Relaxed structures from a DFT study of Si on Pt's site at the 1/2⟨110⟩ 60° dislocation in Pt (Fm-3m)

They can include metastable forms and reference structures, such as a clean host or a free molecule. Learned potentials proposed many of the starting structures, and made any amorphous part.

The host after the guest has left (Pt630), relaxed in PBEsol with the first 420 atoms held:
630
Lattice="42.2779 0 -0.6929 1.1936 27.1104 0.6847 0 0 8.3149" pbc="T T T"
Pt 19.886 1.14 -0.294
Pt 40.86 10.074 -0.264
Pt 42.398 12.442 -0.335
Pt 14.929 1.365 -0.198
Pt 28.166 5.28 -0.194
Pt 23.306 5.441 -0.23
Pt 25.012 7.633 -0.173
Pt 39.349 7.726 -0.17
Pt 36.134 9.88 -0.16
Pt 41.211 3.319 -0.053
Pt 37.839 5.403 -0.083
Pt 29.799 7.508 -0.136
Pt 34.577 7.553 -0.115
Pt 31.403 9.778 -0.118
Pt 26.667 9.852 -0.117
Pt 28.278 12.093 -0.078
Pt 23.578 12.271 -0.046
Pt 25.168 14.496 0.01
Pt 20.491 14.74 0.061
Pt 22.11 16.962 0.119
Pt 6.497 8.136 0.16
Pt 19.104 19.406 0.208
Pt 20.867 21.591 0.25
Pt 3.283 10.302 0.276
Pt 22.611 23.738 0.27
Pt 1.832 7.935 0.397
Pt 19.376 26.111 0.375
Pt 3.902 3.552 0.641
Pt 0.425 5.613 0.55
Pt 2.385 1.282 0.67
Pt 5.384 5.79 0.67
Pt 7.409 1.505 0.841
Pt 22.359 1.022 1.047
Pt 17.409 1.259 1.143
Pt 24.053 3.176 1.091
Pt 40.049 12.33 1.115
Pt 12.444 1.446 1.191
Pt 19.124 3.394 1.151
Pt 9.064 3.68 1.159
Pt 25.738 5.352 1.16
Pt 20.866 5.542 1.173
Pt 15.929 5.752 1.247
Pt 27.405 7.556 1.227
Pt 22.625 7.728 1.214
Pt 41.734 7.829 1.162
Pt 38.498 9.97 1.181
Pt 14.135 3.605 1.255
Pt 35.419 5.313 1.308
Pt 40.266 5.507 1.277
Pt 10.762 5.854 1.346
Pt 32.19 7.507 1.269
Pt 36.963 7.631 1.253
Pt 17.899 7.949 1.26
Pt 13.284 8.148 1.343
Pt 29.034 9.793 1.27
Pt 33.769 9.811 1.255
Pt 24.306 9.941 1.27
Pt 19.616 10.17 1.302
Pt 25.925 12.167 1.324
Pt 42.171 1.156 1.377
Pt 8.763 8.133 1.436
Pt 14.958 10.408 1.369
Pt 21.236 12.392 1.36
Pt 16.558 12.638 1.411
Pt 22.828 14.614 1.423
Pt 2.049 26.11 1.411
Pt 7.009 26.345 1.436
Pt 10.299 10.499 1.458
Pt 11.866 12.784 1.473
Pt 18.149 14.861 1.467
Pt 13.451 15.044 1.499
Pt 8.742 15.061 1.545
Pt 19.773 17.083 1.526
Pt 15.062 17.283 1.539
Pt 10.327 17.362 1.539
Pt 7.154 19.589 1.536
Pt 3.893 21.74 1.505
Pt 8.726 21.892 1.52
Pt 5.439 24.047 1.453
Pt 5.625 10.413 1.583
Pt 7.17 12.741 1.56
Pt 4.032 14.919 1.631
Pt 5.595 17.263 1.58
Pt 21.477 19.298 1.577
Pt 16.719 19.502 1.596
Pt 11.931 19.631 1.558
Pt 13.566 21.857 1.617
Pt 10.327 24.161 1.561
Pt 4.186 8.041 1.68
Pt 0.937 10.184 1.742
Pt 2.468 12.557 1.679
Pt 18.426 21.693 1.653
Pt 20.14 23.853 1.695
Pt 15.229 24.049 1.711
Pt 21.849 25.993 1.715
Pt 11.971 26.372 1.709
Pt 16.908 26.219 1.792
Pt 2.878 5.714 1.933
Pt 1.406 3.435 2.005
Pt 4.893 1.414 2.082
Pt 6.46 3.672 2.175
Pt 42.398 12.442 2.437
Pt 19.886 1.14 2.478
Pt 9.943 1.492 2.474
Pt 21.594 3.28 2.498
Pt 23.306 5.441 2.541
Pt 40.859 10.074 2.507
Pt 14.929 1.365 2.573
Pt 16.637 3.508 2.587
Pt 28.166 5.28 2.577
Pt 18.411 5.65 2.59
Pt 8.079 5.824 2.644
Pt 29.799 7.508 2.636
Pt 25.012 7.633 2.599
Pt 39.349 7.726 2.602
Pt 20.252 7.835 2.617
Pt 36.134 9.88 2.612
Pt 41.211 3.319 2.719
Pt 11.615 3.668 2.662
Pt 37.839 5.403 2.688
Pt 13.394 5.828 2.683
Pt 34.577 7.553 2.657
Pt 15.576 8.061 2.684
Pt 31.403 9.778 2.654
Pt 26.667 9.852 2.654
Pt 21.955 10.049 2.667
Pt 17.285 10.295 2.717
Pt 28.278 12.093 2.694
Pt 23.578 12.271 2.726
Pt 11.017 8.177 2.773
Pt 12.629 10.482 2.798
Pt 18.898 12.518 2.77
Pt 14.214 12.732 2.826
Pt 25.168 14.496 2.782
Pt 20.491 14.74 2.833
Pt 2.986 23.939 2.84
Pt 4.534 26.236 2.789
Pt 6.497 8.136 2.932
Pt 7.97 10.47 2.898
Pt 9.519 12.784 2.899
Pt 15.803 14.967 2.87
Pt 11.096 15.078 2.904
Pt 22.11 16.962 2.891
Pt 17.423 17.193 2.923
Pt 7.96 17.331 2.938
Pt 12.695 17.344 2.923
Pt 4.767 19.512 2.939
Pt 9.541 19.634 2.925
Pt 6.312 21.83 2.886
Pt 11.142 21.902 2.95
Pt 7.883 24.131 2.87
Pt 9.486 26.403 2.935
Pt 3.283 10.302 3.048
Pt 4.817 12.664 3.001
Pt 6.387 15.004 2.968
Pt 3.231 17.173 3.01
Pt 19.104 19.406 2.98
Pt 14.325 19.58 2.967
Pt 20.867 21.591 3.021
Pt 15.994 21.783 3.035
Pt 22.611 23.738 3.042
Pt 12.779 24.121 3.044
Pt 1.679 14.814 3.077
Pt 17.681 23.958 3.103
Pt 19.376 26.111 3.147
Pt 1.832 7.935 3.169
Pt 14.443 26.308 3.173
Pt 0.425 5.613 3.322
Pt 2.385 1.282 3.441
Pt 3.902 3.552 3.412
Pt 5.385 5.79 3.442
Pt 7.409 1.505 3.613
Pt 22.359 1.022 3.818
Pt 17.409 1.259 3.915
Pt 24.053 3.176 3.863
Pt 19.124 3.394 3.923
Pt 9.064 3.68 3.931
Pt 25.738 5.352 3.931
Pt 20.866 5.543 3.944
Pt 41.734 7.829 3.933
Pt 40.049 12.33 3.886
Pt 12.444 1.446 3.963
Pt 14.135 3.605 4.027
Pt 40.266 5.507 4.048
Pt 15.929 5.752 4.018
Pt 32.19 7.507 4.04
Pt 27.405 7.556 3.998
Pt 36.963 7.631 4.025
Pt 22.625 7.728 3.986
Pt 17.9 7.949 4.032
Pt 29.034 9.793 4.042
Pt 33.769 9.811 4.026
Pt 24.306 9.941 4.042
Pt 38.498 9.97 3.953
Pt 42.171 1.156 4.149
Pt 35.419 5.313 4.079
Pt 10.763 5.854 4.118
Pt 13.284 8.148 4.114
Pt 19.616 10.17 4.074
Pt 14.958 10.408 4.14
Pt 25.925 12.167 4.095
Pt 21.236 12.392 4.132
Pt 8.763 8.133 4.208
Pt 10.299 10.499 4.23
Pt 16.558 12.638 4.183
Pt 11.866 12.784 4.245
Pt 22.828 14.614 4.195
Pt 18.149 14.861 4.239
Pt 5.439 24.047 4.225
Pt 2.049 26.11 4.182
Pt 7.009 26.345 4.208
Pt 7.17 12.741 4.331
Pt 13.451 15.044 4.271
Pt 8.742 15.061 4.316
Pt 19.773 17.083 4.298
Pt 15.062 17.283 4.311
Pt 10.327 17.362 4.311
Pt 21.477 19.298 4.349
Pt 7.153 19.589 4.308
Pt 11.931 19.631 4.33
Pt 3.893 21.74 4.277
Pt 8.726 21.892 4.292
Pt 10.327 24.161 4.332
Pt 5.625 10.413 4.355
Pt 2.468 12.557 4.45
Pt 4.032 14.919 4.403
Pt 5.595 17.263 4.352
Pt 16.719 19.502 4.367
Pt 18.426 21.693 4.425
Pt 13.566 21.857 4.389
Pt 4.186 8.041 4.452
Pt 0.937 10.184 4.514
Pt 20.14 23.853 4.467
Pt 15.229 24.049 4.482
Pt 21.849 25.992 4.487
Pt 11.971 26.372 4.48
Pt 16.908 26.219 4.564
Pt 2.878 5.714 4.705
Pt 1.406 3.435 4.777
Pt 4.894 1.414 4.854
Pt 6.46 3.672 4.947
Pt 19.886 1.14 5.25
Pt 9.943 1.492 5.246
Pt 42.398 12.442 5.208
Pt 14.929 1.365 5.345
Pt 21.594 3.28 5.27
Pt 28.166 5.28 5.349
Pt 23.306 5.441 5.313
Pt 40.859 10.074 5.279
Pt 16.638 3.508 5.359
Pt 11.615 3.668 5.433
Pt 18.412 5.65 5.362
Pt 8.079 5.824 5.416
Pt 29.799 7.508 5.408
Pt 25.012 7.633 5.37
Pt 34.577 7.553 5.428
Pt 39.349 7.726 5.373
Pt 20.252 7.835 5.389
Pt 31.403 9.778 5.425
Pt 26.667 9.852 5.426
Pt 36.134 9.88 5.384
Pt 21.955 10.049 5.439
Pt 41.211 3.319 5.491
Pt 37.839 5.403 5.46
Pt 13.394 5.828 5.455
Pt 15.576 8.061 5.456
Pt 11.017 8.177 5.545
Pt 17.285 10.295 5.489
Pt 28.278 12.093 5.466
Pt 23.578 12.271 5.498
Pt 18.898 12.518 5.542
Pt 12.629 10.482 5.569
Pt 14.214 12.732 5.597
Pt 25.168 14.495 5.554
Pt 20.491 14.74 5.604
Pt 15.803 14.967 5.641
Pt 2.986 23.939 5.612
Pt 7.883 24.131 5.642
Pt 4.534 26.236 5.56
Pt 6.497 8.136 5.703
Pt 7.97 10.47 5.67
Pt 9.519 12.784 5.67
Pt 6.387 15.004 5.739
Pt 11.096 15.078 5.675
Pt 22.11 16.962 5.663
Pt 17.423 17.193 5.695
Pt 7.96 17.331 5.71
Pt 12.695 17.344 5.695
Pt 4.767 19.512 5.711
Pt 9.541 19.634 5.697
Pt 14.325 19.58 5.739
Pt 6.312 21.83 5.658
Pt 11.142 21.902 5.722
Pt 9.486 26.403 5.706
Pt 3.283 10.302 5.819
Pt 4.817 12.664 5.772
Pt 1.679 14.814 5.848
Pt 3.231 17.173 5.782
Pt 19.104 19.406 5.751
Pt 20.867 21.591 5.793
Pt 15.994 21.783 5.807
Pt 22.61 23.738 5.813
Pt 12.779 24.121 5.815
Pt 1.832 7.935 5.94
Pt 17.68 23.958 5.875
Pt 19.376 26.111 5.919
Pt 14.443 26.308 5.944
Pt 0.425 5.613 6.093
Pt 2.385 1.282 6.213
Pt 3.902 3.552 6.184
Pt 5.385 5.79 6.213
Pt 7.409 1.505 6.384
Pt 22.359 1.022 6.59
Pt 24.053 3.176 6.634
Pt 17.409 1.259 6.687
Pt 12.444 1.446 6.735
Pt 19.124 3.394 6.695
Pt 9.064 3.68 6.702
Pt 25.738 5.352 6.703
Pt 20.866 5.543 6.716
Pt 41.734 7.829 6.705
Pt 38.498 9.97 6.725
Pt 40.049 12.33 6.658
Pt 14.135 3.605 6.798
Pt 40.266 5.507 6.82
Pt 15.929 5.752 6.79
Pt 32.19 7.507 6.812
Pt 27.405 7.556 6.77
Pt 36.963 7.631 6.797
Pt 22.625 7.728 6.758
Pt 17.9 7.949 6.803
Pt 29.034 9.793 6.814
Pt 33.769 9.811 6.798
Pt 24.306 9.941 6.814
Pt 19.616 10.17 6.846
Pt 42.171 1.156 6.921
Pt 35.419 5.313 6.851
Pt 10.762 5.854 6.889
Pt 13.284 8.148 6.886
Pt 14.958 10.408 6.912
Pt 25.925 12.167 6.867
Pt 21.236 12.392 6.904
Pt 8.763 8.133 6.98
Pt 10.299 10.499 7.002
Pt 16.558 12.638 6.954
Pt 11.866 12.784 7.017
Pt 22.828 14.614 6.966
Pt 18.149 14.861 7.011
Pt 13.451 15.044 7.042
Pt 3.893 21.74 7.048
Pt 5.439 24.047 6.996
Pt 2.049 26.11 6.954
Pt 7.009 26.345 6.979
Pt 5.625 10.413 7.126
Pt 7.17 12.741 7.103
Pt 8.742 15.061 7.088
Pt 19.773 17.083 7.07
Pt 5.595 17.263 7.123
Pt 15.062 17.283 7.083
Pt 10.327 17.362 7.083
Pt 21.477 19.298 7.12
Pt 16.719 19.502 7.139
Pt 7.153 19.589 7.08
Pt 11.931 19.631 7.101
Pt 8.726 21.892 7.063
Pt 10.327 24.161 7.104
Pt 4.186 8.041 7.224
Pt 2.468 12.557 7.222
Pt 4.032 14.919 7.174
Pt 18.426 21.693 7.196
Pt 13.566 21.857 7.16
Pt 20.14 23.853 7.239
Pt 0.937 10.184 7.286
Pt 15.229 24.049 7.254
Pt 21.849 25.992 7.259
Pt 16.908 26.219 7.336
Pt 11.971 26.372 7.252
Pt 1.406 3.435 7.549
Pt 2.878 5.714 7.477
Pt 4.893 1.414 7.625
Pt 6.46 3.672 7.718
Pt 9.943 1.492 8.018
Pt 21.594 3.28 8.042
Pt 16.637 3.508 8.131
Pt 18.411 5.65 8.134
Pt 11.615 3.668 8.205
Pt 8.079 5.824 8.187
Pt 13.393 5.828 8.227
Pt 20.252 7.835 8.16
Pt 15.576 8.061 8.227
Pt 21.955 10.049 8.211
Pt 11.017 8.177 8.317
Pt 17.285 10.295 8.261
Pt 12.629 10.482 8.341
Pt 18.898 12.518 8.314
Pt 4.533 26.236 8.332
Pt 7.97 10.47 8.442
Pt 14.214 12.732 8.369
Pt 9.519 12.784 8.442
Pt 15.803 14.967 8.413
Pt 11.096 15.078 8.447
Pt 6.312 21.83 8.429
Pt 2.986 23.939 8.384
Pt 7.883 24.131 8.414
Pt 4.817 12.664 8.544
Pt 6.387 15.004 8.511
Pt 17.423 17.193 8.467
Pt 7.96 17.331 8.482
Pt 12.695 17.344 8.467
Pt 4.767 19.512 8.483
Pt 9.541 19.634 8.468
Pt 14.325 19.58 8.511
Pt 11.142 21.902 8.493
Pt 9.485 26.403 8.478
Pt 1.679 14.814 8.62
Pt 3.231 17.173 8.554
Pt 15.994 21.783 8.578
Pt 17.68 23.958 8.647
Pt 12.779 24.121 8.587
Pt 14.443 26.308 8.716
Pt 24.826 0.915 -0.368
Pt 29.762 0.766 -0.284
Pt 26.504 3.087 -0.287
Pt 39.26 14.587 -0.258
Pt 37.696 12.225 -0.21
Pt 31.405 2.98 -0.138
Pt 33.005 5.25 -0.098
Pt 32.986 12.081 -0.123
Pt 29.862 14.354 -0.051
Pt 34.557 14.402 -0.138
Pt 34.724 0.798 -0.013
Pt 39.684 1.033 0.012
Pt 36.293 3.096 -0.031
Pt 31.428 16.641 -0.035
Pt 32.961 19.008 -0.013
Pt 26.768 16.727 0.054
Pt 28.44 18.988 0.082
Pt 30.979 21.285 0.08
Pt 23.828 19.184 0.162
Pt 25.807 21.383 0.176
Pt 27.601 23.53 0.17
Pt 29.29 25.691 0.235
Pt 32.672 23.463 0.27
Pt 24.325 25.875 0.279
Pt 34.324 25.639 0.583
Pt 36.346 21.352 0.753
Pt 37.83 23.591 0.781
Pt 42.799 23.824 0.781
Pt 39.347 25.862 0.753
Pt 41.306 21.531 0.871
Pt 27.29 0.828 1.024
Pt 39.897 19.209 1.023
Pt 41.608 14.702 1.062
Pt 38.444 16.843 1.145
Pt 28.954 3.017 1.152
Pt 30.59 5.237 1.244
Pt 35.341 12.139 1.225
Pt 36.91 14.48 1.192
Pt 32.247 0.739 1.26
Pt 33.849 3.011 1.324
Pt 30.632 12.061 1.289
Pt 32.209 14.357 1.295
Pt 33.757 16.672 1.296
Pt 35.229 19.007 1.261
Pt 37.2 0.907 1.405
Pt 38.747 3.204 1.354
Pt 27.513 14.403 1.367
Pt 29.097 16.655 1.397
Pt 30.707 18.963 1.423
Pt 24.441 16.838 1.476
Pt 26.15 19.072 1.511
Pt 28.344 21.309 1.513
Pt 30.121 23.471 1.537
Pt 2.38 19.418 1.59
Pt 33.655 21.317 1.56
Pt 23.323 21.484 1.603
Pt 25.098 23.626 1.607
Pt 26.805 25.77 1.623
Pt 0.869 17.07 1.684
Pt 31.791 25.648 1.724
Pt 35.273 23.473 2.02
Pt 36.84 25.73 2.112
Pt 41.839 25.987 2.123
Pt 40.325 23.708 2.188
Pt 42.273 19.315 2.337
Pt 38.852 21.429 2.26
Pt 24.826 0.915 2.403
Pt 40.792 16.96 2.449
Pt 29.761 0.766 2.488
Pt 26.504 3.087 2.485
Pt 39.26 14.588 2.513
Pt 37.541 19.102 2.511
Pt 31.405 2.979 2.634
Pt 32.986 12.081 2.649
Pt 37.696 12.225 2.561
Pt 34.557 14.402 2.634
Pt 36.103 16.731 2.61
Pt 36.293 3.096 2.741
Pt 33.005 5.25 2.674
Pt 29.862 14.354 2.72
Pt 31.428 16.641 2.737
Pt 34.724 0.798 2.758
Pt 39.684 1.033 2.783
Pt 26.768 16.727 2.825
Pt 32.962 19.008 2.759
Pt 28.441 18.988 2.853
Pt 23.828 19.183 2.934
Pt 30.977 21.285 2.852
Pt 25.807 21.383 2.948
Pt 1.465 21.637 2.916
Pt 27.601 23.53 2.941
Pt 32.672 23.462 3.042
Pt 29.29 25.691 3.006
Pt 24.325 25.875 3.051
Pt 34.324 25.639 3.354
Pt 36.346 21.352 3.524
Pt 39.347 25.862 3.524
Pt 41.306 21.531 3.643
Pt 37.83 23.591 3.553
Pt 42.799 23.824 3.553
Pt 27.29 0.828 3.796
Pt 41.607 14.702 3.834
Pt 39.897 19.209 3.794
Pt 28.954 3.017 3.923
Pt 38.444 16.843 3.916
Pt 32.247 0.739 4.032
Pt 30.59 5.237 4.016
Pt 35.341 12.139 3.997
Pt 36.91 14.48 3.964
Pt 35.229 19.007 4.033
Pt 33.849 3.011 4.095
Pt 38.747 3.204 4.125
Pt 30.632 12.061 4.061
Pt 27.513 14.403 4.139
Pt 32.209 14.357 4.067
Pt 33.757 16.672 4.068
Pt 37.2 0.908 4.177
Pt 29.097 16.655 4.169
Pt 24.441 16.838 4.248
Pt 30.707 18.963 4.195
Pt 26.15 19.072 4.282
Pt 28.346 21.309 4.284
Pt 33.656 21.317 4.333
Pt 30.121 23.471 4.308
Pt 2.38 19.418 4.362
Pt 23.323 21.484 4.375
Pt 25.098 23.626 4.379
Pt 26.805 25.77 4.394
Pt 0.869 17.07 4.456
Pt 31.791 25.648 4.496
Pt 35.274 23.472 4.792
Pt 36.84 25.73 4.883
Pt 41.84 25.987 4.895
Pt 38.853 21.429 5.032
Pt 40.326 23.708 4.96
Pt 42.273 19.315 5.109
Pt 24.826 0.915 5.175
Pt 40.791 16.96 5.221
Pt 29.762 0.767 5.259
Pt 26.504 3.087 5.256
Pt 37.696 12.225 5.333
Pt 39.26 14.587 5.285
Pt 37.542 19.102 5.283
Pt 31.405 2.98 5.405
Pt 33.005 5.25 5.445
Pt 32.986 12.08 5.42
Pt 34.557 14.402 5.405
Pt 36.103 16.731 5.382
Pt 34.724 0.798 5.53
Pt 36.293 3.096 5.513
Pt 29.862 14.354 5.492
Pt 31.428 16.641 5.508
Pt 32.962 19.007 5.53
Pt 39.685 1.033 5.555
Pt 26.768 16.726 5.597
Pt 28.44 18.988 5.625
Pt 30.98 21.286 5.623
Pt 23.828 19.184 5.706
Pt 25.808 21.383 5.72
Pt 1.465 21.637 5.688
Pt 27.602 23.531 5.713
Pt 32.673 23.462 5.814
Pt 29.291 25.691 5.778
Pt 24.325 25.875 5.823
Pt 34.325 25.639 6.126
Pt 36.348 21.352 6.296
Pt 37.831 23.592 6.324
Pt 42.8 23.824 6.325
Pt 39.348 25.862 6.296
Pt 41.306 21.531 6.415
Pt 27.29 0.828 6.567
Pt 41.607 14.702 6.605
Pt 39.897 19.209 6.566
Pt 28.954 3.017 6.695
Pt 36.91 14.48 6.735
Pt 38.445 16.843 6.688
Pt 32.247 0.739 6.804
Pt 30.59 5.237 6.787
Pt 30.632 12.061 6.833
Pt 35.341 12.139 6.768
Pt 32.209 14.357 6.838
Pt 33.757 16.672 6.839
Pt 35.229 19.007 6.804
Pt 37.2 0.908 6.948
Pt 33.849 3.012 6.867
Pt 38.747 3.204 6.897
Pt 27.513 14.403 6.911
Pt 29.097 16.655 6.94
Pt 24.441 16.838 7.019
Pt 30.706 18.963 6.966
Pt 26.15 19.072 7.054
Pt 2.38 19.418 7.134
Pt 28.347 21.309 7.056
Pt 33.658 21.318 7.104
Pt 23.323 21.484 7.147
Pt 30.122 23.471 7.08
Pt 0.869 17.07 7.227
Pt 25.098 23.626 7.15
Pt 26.805 25.77 7.166
Pt 31.791 25.649 7.267
Pt 35.274 23.473 7.563
Pt 40.326 23.708 7.732
Pt 36.84 25.73 7.655
Pt 41.84 25.987 7.667
Pt 38.853 21.429 7.804
Pt 42.273 19.315 7.88
Pt 40.792 16.96 7.993
Pt 37.541 19.102 8.055
Pt 36.103 16.731 8.154
Pt 1.465 21.637 8.459

The defect in the perfect supercell (Pt242Si), relaxed in PBEsol with the first 39 atoms held:
243
Lattice="21.6026 0 1.3858 12.0015 20.3671 1.3858 0 0 8.3149" pbc="T T T"
Pt 7.201 6.789 1.386
Pt 8.801 9.052 1.386
Pt 8.001 4.526 2.772
Pt 9.601 6.789 2.772
Pt 6.401 9.052 2.772
Pt 11.201 9.052 2.772
Pt 17.602 11.315 2.772
Pt 22.403 11.315 2.772
Pt 19.202 13.578 2.772
Pt 20.803 15.841 2.772
Pt 7.201 6.789 4.157
Pt 8.801 9.052 4.157
Pt 20.002 11.315 4.157
Pt 24.803 11.315 4.157
Pt 21.603 13.578 4.157
Pt 8.001 4.526 5.543
Pt 9.601 6.789 5.543
Pt 6.401 9.052 5.543
Pt 11.201 9.052 5.543
Pt 17.602 11.315 5.543
Pt 22.403 11.315 5.543
Pt 19.202 13.578 5.543
Pt 20.803 15.841 5.543
Pt 7.201 6.789 6.929
Pt 8.801 9.052 6.929
Pt 20.002 11.315 6.929
Pt 24.803 11.315 6.929
Pt 21.603 13.578 6.929
Pt 8.001 4.526 8.315
Pt 9.601 6.789 8.315
Pt 6.401 9.052 8.315
Pt 11.201 9.052 8.315
Pt 17.602 11.315 8.315
Pt 22.403 11.315 8.315
Pt 19.202 13.578 8.315
Pt 20.803 15.841 8.315
Pt 20.002 11.315 9.701
Pt 24.803 11.315 9.701
Pt 21.603 13.578 9.701
Pt 2.397 -0.002 1.39
Pt 7.204 0.001 1.387
Pt 12.006 0.001 1.385
Pt 16.846 0.003 1.363
Pt 18.415 2.223 1.362
Pt 3.998 2.259 1.387
Pt 8.802 2.264 1.386
Pt 13.604 2.261 1.387
Pt 5.599 4.524 1.386
Pt 10.403 4.526 1.385
Pt 15.205 4.526 1.387
Pt 12.003 6.788 1.385
Pt 16.804 6.787 1.385
Pt 13.601 9.053 1.386
Pt 10.4 11.319 1.386
Pt 15.202 11.315 1.387
Pt 12 13.582 1.386
Pt 13.599 15.842 1.39
Pt 19.205 0 2.726
Pt 4.81 -0.001 2.774
Pt 9.602 0 2.772
Pt 14.406 0.002 2.773
Pt 1.602 2.26 2.774
Pt 6.402 2.264 2.773
Pt 11.203 2.263 2.772
Pt 16.016 2.254 2.766
Pt 20.805 2.267 2.777
Pt 3.201 4.524 2.773
Pt 12.805 4.525 2.772
Pt 17.604 4.523 2.772
Pt 22.403 4.525 2.772
Pt 4.8 6.787 2.772
Pt 14.403 6.789 2.771
Pt 19.201 6.786 2.771
Pt 24.003 6.787 2.771
Pt 20.802 9.05 2.771
Pt 16.002 9.054 2.772
Pt 25.603 9.051 2.772
Pt 8.002 11.318 2.772
Pt 12.801 11.314 2.773
Pt 27.204 11.316 2.772
Pt 9.603 13.582 2.773
Pt 14.4 13.579 2.773
Pt 24.004 13.58 2.772
Pt 28.806 13.584 2.772
Pt 11.201 15.845 2.776
Pt 15.999 15.843 2.774
Pt 25.609 15.846 2.772
Pt 30.408 15.86 2.77
Pt 12.789 18.113 2.771
Pt 17.603 18.105 2.773
Pt 22.408 18.105 2.772
Pt 27.222 18.114 2.769
Pt 31.994 18.145 2.751
Pt 2.397 -0.001 4.158
Pt 7.202 0 4.16
Pt 11.995 0.001 4.159
Pt 21.587 0.004 4.16
Pt 3.997 2.259 4.16
Pt 8.802 2.263 4.159
Pt 13.607 2.261 4.157
Pt 18.413 2.253 4.155
Pt 5.598 4.524 4.159
Pt 10.403 4.525 4.157
Pt 15.207 4.522 4.155
Pt 19.999 4.529 4.157
Pt 12.002 6.787 4.157
Pt 16.8 6.797 4.157
Pt 21.602 6.789 4.158
Pt 13.602 9.051 4.158
Pt 18.403 9.053 4.157
Pt 23.202 9.051 4.158
Pt 10.4 11.314 4.159
Pt 15.201 11.317 4.158
Pt 12.004 13.57 4.16
Pt 16.801 13.58 4.158
Pt 26.405 13.58 4.157
Pt 13.597 15.846 4.16
Pt 18.401 15.842 4.158
Pt 23.206 15.843 4.157
Pt 28.005 15.843 4.158
Pt 15.197 18.107 4.159
Pt 20.003 18.104 4.158
Pt 24.807 18.108 4.157
Pt 29.603 18.101 4.161
Pt 4.797 -0.001 5.548
Pt 9.599 -0.001 5.545
Pt 14.405 0.002 5.541
Pt 1.582 2.253 5.548
Pt 6.396 2.262 5.545
Pt 11.201 2.262 5.544
Pt 16.014 2.255 5.543
Pt 20.802 2.266 5.54
Pt 3.195 4.521 5.545
Pt 12.804 4.524 5.541
Pt 17.603 4.525 5.54
Pt 22.401 4.524 5.545
Pt 4.8 6.787 5.543
Pt 14.403 6.789 5.543
Pt 19.201 6.786 5.544
Pt 24.002 6.787 5.545
Pt 16.002 9.054 5.544
Pt 20.802 9.05 5.544
Pt 25.603 9.051 5.543
Pt 8.001 11.317 5.545
Pt 12.801 11.313 5.545
Pt 27.203 11.316 5.543
Pt 9.602 13.581 5.546
Pt 14.4 13.579 5.545
Pt 24.004 13.579 5.543
Pt 28.805 13.579 5.544
Pt 11.2 15.844 5.543
Pt 15.999 15.843 5.544
Pt 25.603 15.843 5.544
Pt 30.407 15.839 5.545
Pt 12.788 18.114 5.549
Pt 17.601 18.104 5.545
Pt 22.402 18.103 5.544
Pt 27.202 18.108 5.543
Pt 31.994 18.115 5.545
Pt 28.82 20.364 5.542
Pt 19.2 0.001 5.59
Pt 7.2 -0.001 6.931
Pt 12.005 0.001 6.931
Pt 16.843 0.003 6.948
Pt 18.41 2.226 6.947
Pt 3.988 2.257 6.931
Pt 8.799 2.263 6.93
Pt 13.602 2.262 6.926
Pt 5.597 4.523 6.929
Pt 10.402 4.525 6.929
Pt 15.204 4.526 6.925
Pt 19.999 4.508 6.932
Pt 12.002 6.788 6.929
Pt 16.803 6.787 6.93
Pt 21.601 6.783 6.93
Pt 18.403 9.049 6.93
Pt 13.6 9.053 6.93
Pt 23.202 9.051 6.929
Pt 10.4 11.318 6.931
Pt 15.202 11.314 6.931
Pt 12 13.581 6.932
Pt 16.8 13.579 6.93
Pt 26.404 13.579 6.93
Pt 13.598 15.842 6.929
Pt 18.401 15.841 6.93
Pt 23.205 15.843 6.93
Pt 28.004 15.842 6.93
Pt 15.2 18.106 6.929
Pt 20.002 18.102 6.931
Pt 24.806 18.107 6.931
Pt 29.601 18.102 6.924
Pt 21.557 -0.002 6.952
Pt 4.797 -0.001 8.316
Pt 9.602 0 8.316
Pt 14.42 0.004 8.315
Si 19.199 0.001 8.327
Pt 20.766 2.213 8.316
Pt 1.584 2.253 8.315
Pt 6.397 2.262 8.316
Pt 11.202 2.263 8.315
Pt 15.995 2.268 8.312
Pt 3.196 4.521 8.315
Pt 12.805 4.524 8.314
Pt 17.604 4.51 8.314
Pt 22.398 4.519 8.316
Pt 4.801 6.787 8.315
Pt 14.403 6.789 8.314
Pt 19.203 6.777 8.315
Pt 24.004 6.79 8.316
Pt 20.802 9.048 8.315
Pt 16.002 9.051 8.315
Pt 25.603 9.051 8.315
Pt 8.001 11.319 8.316
Pt 12.801 11.317 8.316
Pt 27.203 11.314 8.315
Pt 9.601 13.591 8.316
Pt 14.4 13.578 8.316
Pt 24.003 13.58 8.315
Pt 28.805 13.584 8.317
Pt 15.998 15.843 8.316
Pt 25.608 15.845 8.317
Pt 11.199 15.858 8.317
Pt 30.406 15.86 8.318
Pt 12.807 18.101 8.317
Pt 17.602 18.104 8.316
Pt 22.407 18.105 8.316
Pt 27.22 18.113 8.317
Pt 31.991 18.144 8.336
Pt 14.383 20.363 8.317
Pt 21.561 -0.002 9.682
Pt 20 4.508 9.698
Pt 21.601 6.784 9.7
Pt 18.403 9.049 9.7
Pt 23.203 9.052 9.701
Pt 16.801 13.579 9.701
Pt 26.403 13.577 9.701
Pt 18.401 15.842 9.701
Pt 23.207 15.844 9.701
Pt 28.009 15.848 9.702
Pt 15.202 18.106 9.705
Pt 20.005 18.104 9.702
Pt 24.816 18.11 9.701
Pt 29.639 18.154 9.699
